DFT results

cubic francium cesium lead fluoride FrCsPb2F6 (Fm-3m), (111) in-plane biaxial strain of -2.4%
functional: B3LYP
lowest Γ-point phonon frequency excluding acoustic modes (imaginary reported as negative): -61.47 1/cm